Calculated properties

crystal & space group & case & functional & remark & result \\
\hline
diamond cubic Si & Fd-3m & Au on Si's site next to interstitial F, charge -1, C1 but nearly Cs symmetry, local vibrational mode: the only one, mainly a stretch of Si-F & RPBE at r²SCAN's lattice & - & harmonic frequency calculated in the 64-atom host supercell with one k-point 742 1/cm \\
beta-Si3N4 & - & pair made of a C atom occupying a Si lattice site and a C atom occupying a Si lattice site, charge +1, Cs symmetry, local vibrational mode: the 3rd highest of 5, in a phonon gap & HSE06 at r²SCAN's lattice & its lab check passed, but had no case like this & harmonic frequency ω 812 1/cm \\
AlN(10-10) passivated with one NH2 group on every outermost Al and one H atom on every outermost N & - & loss peak (mostly the scissor of NH2 bonded to Al) in the infrared difference spectrum (after less before, reacting groups only, field normal to the surface, 20 cm-1 line width) of the step N-H* + MoO2Cl2 → N-MoO2Cl* + HCl, 0.9 nm² cell & r²SCAN+rVV10 & the product may have lower forms & harmonic frequency ω 1555 1/cm \\
hydroxylated α-Al2O3(0001), with 15.3 bridging OH per nm² & - & band of the Mo-F stretch of F bonded to Mo (mixed with the bend of OH bonded to two Al; the higher in wavenumber of 2 such; one mode per cell) at the reacting site after the step O-H* + MoF6 → O-MoF5* + HF, 1.4 nm² cell & DFT-PBEsol & such values missed their lab check in r2SCAN+rVV10; the product may have lower forms & harmonic frequency ω 662 1/cm \\